First-principles data

Task: estimate the DD-PBE0 on HSE06 geometries result for Se on O's site in monoclinic HfO2 [P21/c] (charge -1, spin 1/2, on the O site with 3 Hf at a mean 2.08 Å, about C1 symmetry, nucleus: Hf with 7 O at 2.05 to 2.27 Å, 5.53 Å from the atom with the most spin).
Answer: Voronoi spin population of the atom 0.006 electrons